{"formula": "Mg2MnCdSeTe3", "sg": "Pm", "xc": "DFT (PBEsol)", "remark": "not the ground state", "hole mass (harmonic mean over directions) [m_e]": 0.399, "largest spin moment on one atom [μB]": 4.116}
{"formula": "Zn2SSe", "sg": "Cm", "case": "+1% uniaxial strain along [100]", "xc": "rev-vdW-DF2", "theoretical smallest direct gap [eV]": 1.443}
{"formula": "HfZrO4", "sg": "Cmmm", "xc": "RPA@r²SCAN", "formation energy [eV/atom]": -3.68}
{"formula": "InN2Y3", "sg": "P6_3/mmc", "case": "at 12 gigapascals", "xc": "PET-MAD-S 1.6 (machine-learned potential)", "volume [Å³/atom]": 17.1}
{"formula": "Cd3Mg2S4Se", "sg": "I-4m2", "xc": "r2SCAN meta-GGA", "lowest optical phonon at the zone centre (negative if imaginary) [cm⁻¹]": 45.02}
{"formula": "FeGe3Ir4Sr2", "sg": "P-4m2", "case": "uniaxial [110] strain of -1.5%", "xc": "OFR2", "net magnetic moment [μB/atom]": 0.33}
{"formula": "Al4As3Sb", "sg": "P-4m2", "xc": "r²SCAN+rVV10", "onset of strong absorption (10 per μm) [eV]": 2.916, "reflectance at 589 nm [%]": 30.29, "refractive index at 589 nm": 3.447, "extinction coefficient at 589 nm": 0.054, "refractive index at 193 nm": 1.200, "extinction coefficient at 193 nm": 2.594}
{"formula": "Ga6MnNi5", "sg": "Immm", "case": "(001) biaxial strain, ε = -2%", "xc": "HSE06 hybrid DFT", "remark": "not the ground state; doubtful: it relaxed to a cell whose proportions differ from the given one's by over 8%", "volume [Å³/atom]": 12.3}